Calculated properties

formula	theory	remark	static dielectric constant
a-ZrO2–La2O3 (96.4 mol% ZrO2, 3.6 mol% La2O3)	r2SCAN meta-GGA	a learned potential made the glass	22.9
a-(HfO2)0.447(ZrO2)0.436(Ta2O5)0.117	r2SCAN meta-GGA	a learned potential made the glass	20.5
a-Al0.74La0.19Zr0.07O0.8N0.49	r2SCAN meta-GGA	a learned potential made the glass	14.8
a-Ge39P12Se27S22 (at.%)	r2SCAN meta-GGA	a learned potential made the glass	15.5
a-ZnO–In2O3 (71.8 mol% ZnO, 28.2 mol% In2O3)	r2SCAN meta-GGA	a learned potential made the glass	15.1
a-Si0.8Al0.2O0.58N0.88	r2SCAN meta-GGA	a learned potential made the glass	7.48
amorphous Ge64Nb21Ti9Bi6 oxide	r2SCAN meta-GGA	a learned potential made the glass	9.31
a-SnO2–Ga2O3–In2O3 (71.8 mol% SnO2, 14.7 mol% Ga2O3, 13.5 mol% In2O3)	r2SCAN meta-GGA	a learned potential made the glass	13.8
a-(ZnO)0.49(SnO2)0.39(ZrO2)0.12	r2SCAN meta-GGA	a learned potential made the glass	16.6
a-Si0.55La0.26Zr0.19O1.03N0.56	r2SCAN meta-GGA	a learned potential made the glass	13.9
a-(SiO2)0.658(Al2O3)0.195(B2O3)0.148	r2SCAN meta-GGA	a learned potential made the glass	4.41
amorphous Si66Mg19Al15 oxide	r2SCAN meta-GGA	a learned potential made the glass	5.25
a-(La2O3)0.444(TiO2)0.421(Al2O3)0.06(HfO2)0.075	r2SCAN meta-GGA	a learned potential made the glass	23.9
a-PbO–TeO2 (23 mol% PbO, 77 mol% TeO2)	r2SCAN meta-GGA	a learned potential made the glass	26.2
a-(HfO2)0.738(MgO)0.236(Sc2O3)0.026	r2SCAN meta-GGA	a learned potential made the glass	18.0
a-(ZrO2)0.615(TiO2)0.268(La2O3)0.117	r2SCAN meta-GGA	a learned potential made the glass	24.8
a-(SiO2)0.573(Al2O3)0.17(MgO)0.257	r2SCAN meta-GGA	a learned potential made the glass	5.91
a-(In2O3)0.379(GeO2)0.29(SnO2)0.193(WO3)0.138	r2SCAN meta-GGA	a learned potential made the glass	14.4
a-(HfO2)0.561(Al2O3)0.17(ZrO2)0.269	r2SCAN meta-GGA	a learned potential made the glass	18.8
amorphous Ge64Ba21Ti9Bi6 oxide	r2SCAN meta-GGA	a learned potential made the glass	10.3
amorphous Zr41Si28Hf23La8 oxide	r2SCAN meta-GGA	a learned potential made the glass	17.8
a-Ta2O5–SiO2 (61.3 mol% Ta2O5, 38.7 mol% SiO2)	r2SCAN meta-GGA	a learned potential made the glass	12.9
a-ZrO2–HfO2–TiO2 (57 mol% ZrO2, 27 mol% HfO2, 16 mol% TiO2)	r2SCAN meta-GGA	a learned potential made the glass	21.7
amorphous La88Si12 oxide	r2SCAN meta-GGA	a learned potential made the glass	23.7
amorphous Y90Si10 oxide	r2SCAN meta-GGA	a learned potential made the glass	17.1
a-(La2O3)0.429(SiO2)0.496(Al2O3)0.075	r2SCAN meta-GGA	a learned potential made the glass	15.9
a-In17Si29Se54 (at.%)	r2SCAN meta-GGA	a learned potential made the glass	13.9
amorphous Si81Ge19 oxide	r2SCAN meta-GGA	a learned potential made the glass	4.30
a-ZnO–MgO (78 mol% ZnO, 22 mol% MgO)	r2SCAN meta-GGA	a learned potential made the glass	11.2
a-(Al2O3)0.333(GeO2)0.667	r2SCAN meta-GGA	a learned potential made the glass	8.03
a-Si0.9Ba0.1O0.67N0.82	r2SCAN meta-GGA	a learned potential made the glass	7.81
a-(Nb2O5)0.315(La2O3)0.298(TiO2)0.387	r2SCAN meta-GGA	a learned potential made the glass	24.4